Simulation summary

α-aluminum(III) oxide (space group R-3c), S_O center, total spin moment of 0 μB in the +2 charge state and 1 μB in the +1 charge state / HISS (remark: one charge is never the lowest (negative U); a lower electronic state was found; one vibration describes it poorly; such values missed their lab check) / mean number of phonons emitted (Huang–Rhys factor) on relaxing in charge state +2 from the charge +1 geometry 34 / effective harmonic phonon energy of the q = +2 potential energy curve in the +2/+1 configuration coordinate diagram 81 meV / mean number of phonons emitted (Huang–Rhys factor) on relaxing in charge state +1 from the charge +2 geometry 87 / effective harmonic phonon energy of the q = +1 potential energy curve in the +2/+1 configuration coordinate diagram 40 meV / PL FWHM (0 K, electron capture, initial charge +2) 0.97 eV
zinc-blende GaAs (space group F-43m), interstitial Cr / HSE06 (remark: this charge state isn't settled) / d_min(Cr–As), q = +1 2.54 angstrom
free pair of neutral oxygen and zinc atoms, lowest state identified, atoms colliding head-on, vs. initial relative kinetic energy / scalar-relativistic PBE0 (remark: not checked against measurements) / classical turning point at 1 eV 1.391 angstrom / classical turning point at 3 eV 1.314 angstrom / classical turning point at 10 eV 1.173 angstrom / classical turning point at 30 eV 0.997 angstrom / classical turning point at 100 eV 0.769 angstrom / classical turning point at 300 eV 0.568 angstrom
amorphous indium gallium zinc oxide with an atomic ratio of In:Ga:Zn = 1:1:2, In atom (with a share of the trapped electrons; neighbours O at 2.16, 2.19 and 2.20 Å; nearest metal Zn at 2.75 Å; 3.31 Å from the defect) at interstitial H (charge -1; as a hydroxyl; nearest metals Zn at 2.4 Å, Zn at 2.5 Å, Zn at 2.6 Å, In at 2.8 Å and Zn at 3.1 Å) / r2SCAN (remark: such values missed their lab check, which had only other elements; a learned potential made the glass; it may ionize in a larger cell; metals trap two of the electrons, and in HSE06 such forms are almost never as stable as charge +1) / C_Q(¹¹⁵In) -221 MHz / asymmetry parameter of the nuclear quadrupole interaction 0.89
clean ruthenium (0001) surface, reaction CoCp(CO)2 → C7H4CoO2* + H* (by C-H scission; CoCp(CO)2 = dicarbonyl(cyclopentadienyl)cobalt) at a full inhibitor layer of bis(dimethylamino)dimethylsilane (bound by SiMe2(NMe2)2 → SiC6H17N2* + ½ H2; 1.9 per nm²), supercell area of 1.57 nm² / r2SCAN+rVV10 (remark: not checked against measurements; no path to this product was searched; the inhibitors move aside, over an unknown barrier) / ΔE, separated reactants → adsorbed products -2.82 eV
gaseous Ru(C5Me5)(CO)2Cl, from the crystal with space group P21/c, 4 formula units per primitive cell / rev-vdW-DF2 / dipole moment 7.49 D / mean Ru-Cl bond length 2.406 angstrom / mean Ru-C bond length 2.151 angstrom
Si–N bond scission by aqueous HF in the presence of H3O⁺ for the SiH(NH2)2–NHSiH3 cluster model of H-rich SiN_x or polysilazane, 3 extra explicit H2O, [preassociated etchant] = 1 M, associative mechanism / ωB97M-V/SMD//B3LYP-D4 (remark: this method missed its lab check) / electronic energy ΔE of the third reaction intermediate (adduct) measured from the separated reactants -229.7 kJ mol⁻¹ / electronic energy of TS4 (Si–N bond cleavage) relative to the separated reactants -204.5 kJ mol⁻¹ / electronic energy of the post-reactive complex measured from the reactants at infinite separation -217.4 kJ mol⁻¹
hydroxylated α-cristobalite SiO2(101) with 4.9 single silanols per nm², reaction O-Hf(C5H5)(NMe2)2* + NH2 → O-Hf(C5H5)(NMe2)(NMeCH2)* + NH3 (hydrogen abstraction by a radical; following O-H* + HfCp(NMe2)3 → O-Hf(C5H5)(NMe2)2* + HNMe2; the grafted Hf is bonded to one O of the surface), surface supercell of 1.63 nm² / r2SCAN+rVV10 (remark: not checked against measurements; depends on whether the radical takes a hydrogen bond) / ΔE‡ (from the adsorbed state) 0.06 eV / transition state energy with respect to the isolated reactants -0.14 eV / reverse activation barrier measured from the adsorbed final state 0.91 eV / Ea,overall incl. desorption (largest energy increase from any state to a later one) 0.27 eV
YNiGe3 (space group Cmmm), r2SCAN-optimized geometry with lattice parameters a < c < b / HSE06 + Boltzmann transport with a constant mean free path (remark: not checked against measurements) / orbital contribution to the transverse MR ratio (3-axis avg., B·λ = 100 T·nm) 2.4 % / orbital contribution to the transverse MR ratio (3-axis avg., B·λ = 1000 T·nm) 63 % / longitudinal orbital MR (three-axis average, field × mean free path = 100 T nm) 0.93 % / longitudinal orbital MR (three-axis average, field × mean free path = 1000 T nm) 17 %
elemental rhodium (Rh) (space group Fm-3m), Ar_i center, ground-state configuration, Ar adjacent to 4 Rh / r2SCAN / Bader charge on Ar -0.11 e / volume of the Ar atom's Bader basin 11.0 Å3
free pair of neutral sodium and lead atoms, lowest potential curve found, separated-atom asymptote set to zero / scalar-relativistic MP2 (remark: not checked against measurements) / interaction energy ΔE_int at 0.8 Å 289.3 eV
CH3/Si(111) at 1 ML coverage (one CH3 on every topmost Si), etch step (*Si)3Si(CH3) + H2O(g) + H2O(g) → (*Si)2Si(CH3)(OH) + *SiH + H2O(g) (H2O breaking the Si-Si back bond, with a second H2O as the proton's relay), in-plane cell area of 1.15 nm² / rev-vdW-DF2//r2SCAN+rVV10 (remark: r2SCAN+rVV10 missed its lab check on barriers; a higher saddle may lie on the way; the saddle covers only a later part of the step; the saddle covers only part of the step) / E(TS) − E(adsorbed products) 2.49 eV
β-gallium sesquioxide (space group C2/m), H_i-Li_Ga complex, most stable configuration of each charge state / HSE06 (remark: the supercell may bias an open shell's anisotropy; not checked against measurements) / thermodynamic transition level ε(+1/0) relative to the valence band maximum at a hydrostatic volumetric strain of -1.5% 1.039 eV / thermodynamic transition level ε(+1/0) relative to the valence band maximum at a hydrostatic volumetric strain of +1.5% 1.090 eV / (+1/0) charge transition level above the VBM at -2% biaxial strain in the (001) plane 0.958 eV / (+1/0) charge transition level above the VBM at +2% biaxial strain in the (001) plane 1.096 eV / defect level E(+1/0) − Ev, uniaxially stressed along [100] to -1% strain 1.028 eV / defect level E(+1/0) − Ev, uniaxially stressed along [100] to +1% strain 1.102 eV
a-InGaZnO4, O atom (bonded to 1 In, 1 Ga and 2 Zn; 3.22 Å from the defect) at an O vacancy (charge +2; the missing O was bonded to 2 Ga and 1 Zn; nearest metals Ga at 2.3 Å, Zn at 2.6 Å, Ga at 3.0 Å, Ga at 3.4 Å and Zn at 3.4 Å) / r2SCAN (remark: such values missed their lab check; a learned potential made the glass) / ¹⁷O C_Q 3.41 MHz / asymmetry parameter of the nuclear quadrupole interaction 0.23
gas-phase reaction BEt2 → BEt + Et / a collision-limit estimate on ωB97M-V//PBE0-D3(BJ) (remark: not checked against measurements) / upper-limit estimate of log10(k∞ / s⁻¹) at T = 200 °C -13.5 / upper-limit estimate of log10(k∞ / s⁻¹) at T = 300 °C -7.7 / upper-limit estimate of log10(k∞ / s⁻¹) at T = 400 °C -3.7
ZrO2:(Lu,Nb) in the polar Pca2₁ phase, on 3.12% and 3.12% of cation sites respectively, fully relaxed, single Zr30LuNbO64 SQS / r2SCAN+rVV10 / mean Bader charge on Lu atoms 2.22 e / mean Bader charge on Zr atoms 2.69 e / mean Bader charge on Nb atoms 2.88 e / mean Bader charge on O atoms -1.34 e
the product complex of the gas-phase ligand exchange AlF3 + Al(CH3)2Cl → AlClF2 + Al(CH3)2F, singlet / ωB97M-V//ωB97X-D3(BJ) (remark: not checked against measurements) / 298 K enthalpy referenced to the isolated reactants -198.8 kJ mol⁻¹
hydroxylated monoclinic HfO2(-111) surface (2.3 terminal OH/nm², 2.3 bridging OH/nm²), N atom (in C3H9HfNO; bonded to 2 C and Hf) of the adsorbed product of the step (O)2Hf(NEtMe)2* + H2O → (O)2Hf(NEtMe)(OH)* + HNEtMe (earlier: Hf(NEtMe)4 binds at O-H and loses NEtMe as HNEtMe, then the grafted group loses NEtMe as HNEtMe to another O-H), surface coverage 0.76 nm⁻² / r2SCAN+rVV10 (remark: the product may have lower forms) / N-C bond distance 1.45 angstrom / N-Hf bond distance 2.02 angstrom / vertical offset Δz from the highest non-H atom of the pre-adsorption surface 2.4 angstrom
4H-SiC (space group P63mc), O migration by the vacancy mechanism, path: the lowest for long-range travel within one plane, on C's site, paired with a vacancy of C, charge 0 / PBEsol (remark: not checked against measurements) / activation barrier for hopping 2.84 eV
dissociation of adsorbed CH3CNCH3 into adsorbed CH3NCCH2 and an adsorbed H atom on Si-terminated MnP-type RhSi(011) (axes b < a < c) / optB88-vdW//rev-vdW-DF2 (remark: the same calculation in rev-vdW-DF2 missed its lab check) / barrier height from the adsorbed reactant to the transition state 1.23 eV
zincblende indium monoantimonide, Cl_Sb center, using elemental reference phases for the atomic chemical potentials / HSE06 (remark: an unsure finite-size correction; not checked against measurements) / ΔHf (EF = E_VBM + Eg/2) -0.25 eV / favoured charge state with the Fermi energy at the middle of the band gap 2 e / charge-state +2 formation energy (EF at the VB maximum) -0.61 eV
fcc Cu(100) with 3.9 O atoms per nm², deposited at random and annealed, mean of 2 samples, 102 Å² surface cell / r2SCAN (remark: the samples are probably one ordered structure) / mean Cu–O bond distance across the interface between added atoms and substrate 1.95 angstrom
SiMe2(NMe2)2 adsorbed on bare Si0.5Ge0.5(100), with buckled dimers (p(2×2)), not dissociated, surface concentration 0.82E14 cm-2 / r2SCAN+rVV10 (remark: this method missed its lab check; one random arrangement of the alloy; at best metastable, as a reacted form is lower in r2SCAN+rVV10) / adsorbate binding energy Eb (more negative = stronger binding) -1.72 eV
amorphous GeO2, reaction Ge-O + H2 → Ge-H + H-O of one molecule with one Ge-O bond, lowest found in a search over such bonds / rev-vdW-DF2 on r2SCAN+rVV10 geometries (remark: barely checked against measurements; a learned potential made the glass; probably about 0.2 eV too low, to judge by coupled cluster on molecules; reducing the cations instead may be far more favourable) / transition state energy ETS (referenced to the free gas and pristine glass) 1.26 eV